Computed values

WC gives PbSi7C2Ge6 (space group Imm2) (+0.8% uniaxial strain parallel to [001]) a density of states N(E) averaged over approximately EF ± 0.4 eV of 0.228 states/eV per atom.